Simulation summary

HSE06 gives Lu2SSe2 (#71) (under uniaxial strain of +2% in the [001] direction, other dimensions fixed) a theoretical Eg^dir of 2.316 eV.

r2SCAN+D3(BJ) predicts that Bi2Sb4SeTe8 (P3m1) (+6.75% shear strain between [1-100] and [11-20]) (remark: doubtful: the gap is so narrow that the bands may be crossed or inverted) has a theoretical Eg^dir of 0.133 eV.

mBEEF gives CaH2 (#225) (+0.5% biaxial strain parallel to (001)) a theoretical Eg^dir of 3.696 eV.

r2SCANh gives Ag2SnSe2Te (Cmc21) (at 0.5 GPa) a theoretical Eg^dir of 0.691 eV.

HSE12s+SOC gives LuTaN2O (P4mm) (at 10 GPa) a theoretical Eg^dir of 2.236 eV, a harmonic mean of the directional hole effective masses of 0.436 m₀, a Voigt–Reuss–Hill shear modulus of 53.41 GPa, an E_Hill of 146.9 GPa, a C11 of 361.8 GPa and a C12 of 154.4 GPa.

PBEsol gives Rb2Si2Se5 (#15) (-2.4% biaxial strain parallel to (001)) a theoretical Eg^dir of 2.425 eV.

TASK gives AgNCO (#8) a theoretical Eg^dir of 3.635 eV.

HSE06+D3 predicts that AsH4Br (#129) (with the lattice vectors of PH4Br) has a theoretical Eg^dir of 5.132 eV.

HSE06 gives Sr3HfMn2O9 (P-3m1) a theoretical Eg^dir of 3.337 eV and a maximum local spin moment of 2.879 μ_B.

r2SCAN+rVV10 predicts that WSe2 (#187) (at 1.5 GPa) has a theoretical Eg^dir of 1.655 eV. When WSe2 (2H, P63/mmc) at ambient pressure is measured, the smallest direct gap is 1.73 eV.

HSE06 predicts that CF-type CaAl2O4 (at 16 GPa) has a theoretical Eg^dir of 6.826 eV and a harmonic mean of the directional hole effective masses of 1.267 m₀.

HSE06+D3 predicts that C4H5N3O2 (#1) (uniaxial strain ε = +1% along [010]) has a theoretical Eg^dir of 3.371 eV, a harmonic mean of the directional hole effective masses of 1.589 m₀, a strain-induced change in total energy of 0.044 meV/atom and a uniaxial normal stress (compression negative) of 0.298 GPa.

HSE12 gives ScO2 (#12) a theoretical Eg^dir of 5.976 eV.

HSE06 gives BeAg2HfS4 (#121) a theoretical Eg^dir of 3.003 eV.

r²SCAN predicts that LiCaLuF6 (P3) (+1.6% uniaxial strain along [1-100], other dimensions held) has a theoretical Eg^dir of 8.610 eV.

M08-HX gives In3Al2B3P8 (#16) a theoretical Eg^dir of 3.143 eV.